Calculations on Fe3 Ti1 V2 (P4/mmm, no. 123) with r²SCAN yield a density of states at the Fermi energy of 0.71 per eV per atom.

Calculations on Pa1 Pu2 Rb3 Se6 (C2/m, no. 12) with r2SCAN+rVV10 yield a density of states at the Fermi energy of 0.80 per eV per atom.

Calculations on Nb1 Se2 Te1 (P2/m, no. 10) with r2SCAN+rVV10 yield a density of states at the Fermi energy of 0.52 per eV per atom.

With r²SCAN, we obtain for Cu2 Ga3 Sr1 (Cmcm, no. 63) a density of states at the Fermi energy of 0.18 per eV per atom.

With r²SCAN, we obtain for Ir1 Pt4 U1 (F4̄3m, no. 216) a density of states at the Fermi energy of 0.88 per eV per atom.

Calculations on NiPdTe3 (Cmc21) with r²SCAN yield a density of states at the Fermi energy of 0.52 per eV per atom.

With r²SCAN, we obtain for Fe1 Ge1 Hf1 (Pnma, no. 62) a density of states at the Fermi energy of 0.27 per eV per atom.

With r²SCAN, we obtain for SrLaGa3 (Cmcm) a density of states at the Fermi energy of 0.51 per eV per atom.

With r²SCAN, we obtain for Ba1 Pd1 Si4 (C2/m, no. 12) a density of states at the Fermi energy of 0.15 per eV per atom.

Calculations on Ca2 Pt2 Si1 (Fdd2, no. 43) with r²SCAN yield a density of states at the Fermi energy of 0.35 per eV per atom.

With r2SCAN+rVV10, we obtain for Ge3 Se4 Te1 Y8 (R3̄m, no. 166) a density of states at the Fermi energy of 0.22 per eV per atom.

With r²SCAN, we obtain for Mg2Au4AlSn (R-3m) a density of states at the Fermi energy of 0.27 per eV per atom.